Computed values

r²SCAN+SOC predicts that MnNa3K3Cl8 (space group R-3m) has a magnetocrystalline anisotropy constant of 0.0009 MJ/m³ and a magnetic anisotropy ΔE of 0.0023 meV per magnetic atom.
r²SCAN+rVV10 gives AuLaSbS (space group R-3m) a magnitude of the Au quadrupole coupling constant of 260 MHz and a highest-frequency Au NQR line of 130 MHz.
r²SCAN with HSE06 band edges gives F on the O site (F_O) in AlScCO (space group P63mc) (in the growth environment that most promotes this defect) (remark: further charges may be stable) a formation energy with the Fermi level at midgap of 0.08 eV.
r²SCAN+rVV10 gives the 197Au Mössbauer spectrum of ordered Cs3AuI1.5Cl0.5 (space group C2/m) a ΔEQ(Au) of -0.19 mm/s, a gold electric field gradient (Vzz) of -1.77 ×10²¹ V/m² and a η of the EFG at Au of 0.03.
r²SCAN+SOC predicts that LiSrLa3FeO8 (space group Amm2) has a magnetic anisotropy ΔE of 0.97 meV per magnetic atom.
r²SCAN+SOC gives ordered BaZr0.5Ti0.5S3 (space group R-3m) (remark: The undoped crystal's own electrons and holes change the coefficient by 10 μV/K or more up to 10¹⁸ per cm³ at 300 K, up to 10¹⁹ at 600 K and up to 10²⁰ at 900 K, and the second set's often at heavier doping and lower temperature too. Those values, of which some even have their sign reversed, hang on the gap, and on giving electrons and holes the same relaxation time. r2SCAN usually makes a gap too narrow. HSE06 gives these bands a gap of 0.64 eV) a Seebeck coefficient Sa of the undoped material at 900 K of -5 uV/K.
r²SCAN+SOC predicts that Al3MnNb12 (space group Pmmm) has a magnetocrystalline anisotropy constant of 0.029 MJ/m³ and a magnetic anisotropy ΔE of 0.050 meV per magnetic atom.
r²SCAN+rVV10 shifted to the HSE06 gap gives iridium diselenide (space group P-1) a calculated absorption onset relative to the band gap of 0.28 eV and a limiting efficiency of a 0.5-micrometre-thick solar cell based on the direct absorption spectrum of 20.9 %.